Computed values

Within PBEsol, trigonal C1 N2 Nb3 Ta3 in P3m1 (-0.75% biaxial strain in the (0001) plane) is found to have a lattice parameter a of 3.079 Å, a lattice parameter c of 14.61 Å, a D_calc of 11.93 g cm⁻³, an average nearest-neighbour interatomic distance of 2.157 Å, a shortest Ta–neighbor distance in the first coordination shell of 2.145 Å and a longest Ta–X distance (X = first-shell neighbor) of 2.166 Å. Measurements on unstrained MnNi3 (L1_2, Pm-3m) find a = 3.59 Å. Within PBEsol, L12 MnNi3 in Pm-3m (+1% biaxial strain in the (111) plane) is found to have a lattice parameter a of 3.522 Å, a D_calc of 8.783 g cm⁻³, an average nearest-neighbour interatomic distance of 2.478 Å, a shortest Ni–neighbor distance in the first coordination shell of 2.478 Å, a longest Ni–X distance (X = first-shell neighbor) of 2.503 Å and an out-of-plane strain ε⊥ for the (111) orientation of -0.522 %. Within PBE+D3(BJ), hexagonal Re1 S1 Te1 in P-6m2 (at 2 GPa) is found to have a lattice parameter a of 3.280 Å, a lattice parameter c of 12.48 Å, a D_calc of 9.876 g cm⁻³, an average nearest-neighbour interatomic distance of 2.549 Å, a shortest Re–neighbor distance in the first coordination shell of 2.392 Å and a longest Re–X distance (X = first-shell neighbor) of 2.706 Å. As measured, unstrained NbN (hexagonal) has a density of 8.43 g/cm³. As measured, unstrained NbN (δ', P63/mmc) has a = 2.97, c = 5.55 Å. Within r2SCAN, anti-NiAs-type NbN (+0.8% uniaxial strain along [1-100]) is found to have a lattice parameter a of 2.941 Å, a lattice parameter c of 5.842 Å, a D_calc of 8.168 g cm⁻³, an average nearest-neighbour interatomic distance of 2.234 Å, a shortest Nb–neighbor distance in the first coordination shell of 2.234 Å and a longest Nb–X distance (X = first-shell neighbor) of 2.239 Å. monoclinic Ge2 Si1 in C2/m (-0.5% biaxial strain in the (010) plane) was studied in PBEsol, where its lattice parameter a equals 17.15 Å, its unit-cell parameter b equals 3.971 Å, its lattice parameter c equals 7.883 Å, its D_calc equals 4.408 g cm⁻³, its average nearest-neighbour interatomic distance equals 2.395 Å and its shortest Si–neighbor distance in the first coordination shell equals 2.348 Å. Within PBE, Cd2SeTe in P3m1 (+1.5% biaxial strain in the (0001) plane) is found to have a lattice parameter a of 4.600 Å, a lattice parameter c of 7.332 Å, a D_calc of 5.331 g cm⁻³, an average nearest-neighbour interatomic distance of 2.747 Å, a shortest Cd–neighbor distance in the first coordination shell of 2.692 Å and a longest Cd–X distance (X = first-shell neighbor) of 2.873 Å. rhombohedral Pb1 S4 Si1 Zn1 in R3m (at 3 GPa) was studied in PBE+D3(BJ), where its lattice parameter a equals 3.485 Å, its lattice parameter c equals 40.90 Å, its D_calc equals 4.968 g cm⁻³, its average nearest-neighbour interatomic distance equals 2.395 Å, its shortest Pb–neighbor distance in the first coordination shell equals 2.612 Å and its longest Pb–X distance (X = first-shell neighbor) equals 2.612 Å. Within PBE+D3(BJ), tetragonal Bi1 Li1 O2 in P4mm is found to have a lattice parameter a of 3.939 Å, a lattice parameter c of 3.552 Å, a D_calc of 7.469 g cm⁻³, an average nearest-neighbour interatomic distance of 2.052 Å, a shortest Li–neighbor distance in the first coordination shell of 1.989 Å and a longest Li–X distance (X = first-shell neighbor) of 1.989 Å. orthorhombic F2 O3 V1 W1 in Cmcm was studied in PBE+U, where its lattice parameter a equals 3.694 Å, its unit-cell parameter b equals 10.46 Å and its lattice parameter c equals 10.01 Å. monoclinic As12 Co2 Ta1 in C2/c was studied in PBE, where its lattice parameter a equals 17.80 Å, its unit-cell parameter b equals 6.124 Å, its lattice parameter c equals 11.42 Å and its conventional unit-cell parameter β equals 116.7 degrees. rhombohedral C2 Cd1 Co1 O6 in R-3 was studied in PBE+U, where its lattice parameter a equals 4.856 Å and its lattice parameter c equals 15.85 Å. In the lab, unstrained BaTiO3 (P4mm) shows a density of 6.02 g/cm³ (300 K). In the lab, unstrained BaTiO3 (tetragonal, P4mm) shows a = 3.995, c = 4.034 Å (298 K). Within PBEsol, tetragonal BaTiO3 (-1.2% uniaxial strain along [110]) is found to have a lattice parameter a of 3.946 Å, a lattice parameter c of 4.102 Å, a D_calc of 6.064 g cm⁻³, an average nearest-neighbour interatomic distance of 2.081 Å, a shortest Ba–neighbor distance in the first coordination shell of 2.775 Å and a longest Ba–X distance (X = first-shell neighbor) of 2.908 Å. Measurements on SiC (R3m) find a = 3.08, c = 83.1 Å (33R). Measurements on SiC (α, P63mc) find a density of 3.2 g/cm³ (ceramic, sintered). 33R-SiC in R3m was studied in LDA, where its lattice parameter a equals 3.067 Å, its lattice parameter c equals 82.77 Å, its D_calc equals 3.259 g cm⁻³, its average nearest-neighbour interatomic distance equals 1.878 Å, its shortest Si–neighbor distance in the first coordination shell equals 1.877 Å and its longest Si–X distance (X = first-shell neighbor) equals 1.887 Å. VAlO3 in R3c (no spin) was studied in PBE, where its lattice parameter a equals 4.910 Å, its lattice parameter c equals 13.48 Å, its D_calc equals 4.458 g cm⁻³ and its average nearest-neighbour interatomic distance equals 1.900 Å. orthorhombic Br2 Cs1 I1 Sn1 in Amm2 (-1% uniaxial strain along [001]) was studied in PBEsol, where its lattice parameter a equals 6.186 Å, its unit-cell parameter b equals 8.184 Å, its lattice parameter c equals 8.054 Å, its D_calc equals 4.384 g cm⁻³, its average nearest-neighbour interatomic distance equals 3.146 Å and its shortest Cs–neighbor distance in the first coordination shell equals 4.027 Å. Measurements on unstrained I2 Mg1 (hexagonal, P-3m1) find a density of 4.43 g/cm³. rhombohedral I2 Mg1 in R-3m (+1.5% biaxial strain in the (0001) plane) was studied in PBE+D3(BJ), where its lattice parameter a equals 4.186 Å, its lattice parameter c equals 20.38 Å, its D_calc equals 4.481 g cm⁻³, its average nearest-neighbour interatomic distance equals 2.929 Å, its shortest I–neighbor distance in the first coordination shell equals 2.929 Å and its longest I–X distance (X = first-shell neighbor) equals 2.929 Å. hexagonal Al1 B1 Bi1 Pd6 in P-6 was studied in r2SCAN, where its lattice parameter a equals 7.065 Å, its lattice parameter c equals 3.130 Å, its D_calc equals 10.86 g cm⁻³ and its average nearest-neighbour interatomic distance equals 2.416 Å. AlB4P5 in Cm was studied in PBE, where its lattice parameter a equals 11.09 Å, its unit-cell parameter b equals 3.320 Å, its lattice parameter c equals 8.248 Å, its D_calc equals 2.808 g cm⁻³, its average nearest-neighbour interatomic distance equals 2.013 Å and its conventional unit-cell parameter β equals 118.8 degrees. monoclinic As1 B2 In2 N3 in Cm (at 7.5 GPa) was studied in PBE, where its lattice parameter a equals 12.02 Å, its unit-cell parameter b equals 3.273 Å, its lattice parameter c equals 5.503 Å, its D_calc equals 6.237 g cm⁻³, its average nearest-neighbour interatomic distance equals 1.738 Å and its shortest As–neighbor distance in the first coordination shell equals 2.095 Å. tetragonal Ge6 N11 Y3 in P4bm was studied in PBEsol, where its lattice parameter a equals 10.23 Å, its lattice parameter c equals 5.097 Å, its D_calc equals 5.331 g cm⁻³ and its average nearest-neighbour interatomic distance equals 1.902 Å. A 2D slab of Hf1 Se2 Te2 V1 (+2% uniaxial strain along a shortest lattice vector) was studied in PBE, where its lattice parameter a equals 3.771 Å, its unit-cell parameter b equals 6.345 Å, its average nearest-neighbour interatomic distance equals 2.641 Å, its height difference Δz between the highest and lowest atoms equals 3.395 Å, its shortest Hf–neighbor distance in the first coordination shell equals 2.610 Å and its longest Hf–X distance (X = first-shell neighbor) equals 2.918 Å. Within PBE, rhombohedral Ca4 O6 Pd1 in R-3c is found to have a lattice parameter a of 9.385 Å, a lattice parameter c of 11.29 Å, a D_calc of 4.198 g cm⁻³ and an average nearest-neighbour interatomic distance of 2.178 Å. triclinic La3 O14 Si1 V5 in P1 was studied in PBE+U, where its lattice parameter a equals 5.266 Å, its unit-cell parameter b equals 8.238 Å and its lattice parameter c equals 8.265 Å. Within PBE, trigonal Nb1 O6 Ti2 in P-3m1 is found to have a lattice parameter a of 3.492 Å, a lattice parameter c of 8.365 Å, a D_calc of 5.349 g cm⁻³ and an average nearest-neighbour interatomic distance of 2.053 Å. tetragonal C1 Ga2 Mn6 N1 in P4/mmm was studied in PBE, where its lattice parameter a equals 3.791 Å, its lattice parameter c equals 7.581 Å, its D_calc equals 7.546 g cm⁻³, its average nearest-neighbour interatomic distance equals 2.045 Å, its shortest Mn–neighbor distance in the first coordination shell equals 1.879 Å and its longest Mn–X distance (X = first-shell neighbor) equals 1.911 Å. Within r2SCAN, SnSi2CGe2 in P3m1 (at 15 GPa) is found to have a lattice parameter a of 3.608 Å, a lattice parameter c of 18.25 Å, a D_calc of 5.364 g cm⁻³, an average nearest-neighbour interatomic distance of 2.137 Å, a shortest C–neighbor distance in the first coordination shell of 1.855 Å and a longest C–X distance (X = first-shell neighbor) of 1.857 Å. tetragonal ordered Na3OBr0.5I0.5 in P4/mmm was studied in PBE, where its lattice parameter a equals 4.675 Å, its lattice parameter c equals 9.350 Å, its D_calc equals 3.062 g cm⁻³, its average nearest-neighbour interatomic distance equals 2.519 Å, its shortest I–neighbor distance in the first coordination shell equals 3.306 Å and its longest I–X distance (X = first-shell neighbor) equals 3.354 Å. CsCeO2 in P4/mmm (-1% uniaxial strain along [001]) was studied in LDA, where its lattice parameter a equals 4.383 Å, its lattice parameter c equals 4.388 Å, its D_calc equals 6.008 g cm⁻³, its average nearest-neighbour interatomic distance equals 2.419 Å, its shortest Ce–neighbor distance in the first coordination shell equals 2.191 Å and its longest Ce–X distance (X = first-shell neighbor) equals 2.191 Å. In experiments on unstrained MnTe (hexagonal, P63/mmc), the density is 6 g/cm³ (298 K). In experiments on unstrained MnTe (α, NiAs type, P63/mmc), a = 4.143 Å (293 K). Within PBE, alpha-MnTe (+2.4% biaxial strain in the (0001) plane) is found to have a lattice parameter a of 4.198 Å, a lattice parameter c of 6.310 Å, a D_calc of 6.294 g cm⁻³, an average nearest-neighbour interatomic distance of 2.892 Å, a shortest Te–neighbor distance in the first coordination shell of 2.892 Å and a longest Te–X distance (X = first-shell neighbor) of 2.892 Å. monoclinic ordered Hf0.125Ti0.875N in P2/m (-1.5% biaxial strain in the (100) plane) was studied in PBEsol, where its lattice parameter a equals 5.256 Å, its unit-cell parameter b equals 2.959 Å, its lattice parameter c equals 9.810 Å, its D_calc equals 6.916 g cm⁻³, its average nearest-neighbour interatomic distance equals 2.088 Å and its shortest Ti–neighbor distance in the first coordination shell equals 2.075 Å. Within PBEsol, monoclinic N5 Nb2 Ta2 Ti1 in C2/m (+1% biaxial strain in the (010) plane) is found to have a lattice parameter a of 9.862 Å, a unit-cell parameter b of 4.299 Å, a lattice parameter c of 6.942 Å, a D_calc of 10.56 g cm⁻³, an average nearest-neighbour interatomic distance of 2.134 Å and a shortest Ti–neighbor distance in the first coordination shell of 2.128 Å. Within PBEsol, orthorhombic ordered Pt5Ga0.5Al0.5P in Pmmm (+1.5% uniaxial strain along [100]) is found to have a lattice parameter a of 3.956 Å, a unit-cell parameter b of 6.805 Å, a lattice parameter c of 7.731 Å, a D_calc of 16.83 g cm⁻³, an average nearest-neighbour interatomic distance of 2.516 Å and a shortest P–neighbor distance in the first coordination shell of 2.404 Å.